LDA run on orthorhombic HgP2 in Pna21, (1 0 0)-oriented surface, 9.8 Å thick layer (remark: doubtful: it includes the strain energy of another functional's geometry) finished: surface formation energy = 0.60 J m-2